Calculated properties

| Crystal | Case | Functional | Remark | Bader atomic charge q(Ir) in the electronic ground state [e] | QTAIM charge of Ir in the presence of the core hole, including the hole's charge [e] |
|---|---|---|---|---|---|
| Ir(111) with a quarter monolayer of O adsorbed at fcc hollows in a (2×2) pattern | surface Ir atom (bonded to O and 9 Ir, and to Si of the adsorbate; 1.2 Å below the adsorbate-free surface's top heavy atom) beside intact adsorbed SiHCl3, at a coverage of 0.98/nm² | r2SCAN on r2SCAN+rVV10 geometries | partly dissociated, with a bond stretched by over 18%; at best metastable, as a reacted form is lower | -0.09 | -0.23 |